First-principles data

With HSE06 (partly with r²SCAN force constants) + T-matrix and Boltzmann transport, we obtain for a hydrogen atom occupying a nitrogen lattice site (H_N) in β-Si3N4 (P63/m, #176) (H_N on the 2c site (3-fold axis), q = -2, relaxed to H_i beside V_N, phonon–carrier scattering neglected, 1e20 cm^-3, directional average) (remark: the same calculation in r2SCAN missed its lab check on dopants that give free carriers; the defect's scattering is probably a little low; this method makes the pure crystal's conductivity far too high; rough, as an atom is too loosely held to be harmonic) a 300 K thermal resistivity rise due to defects of 5.7 m K/kW.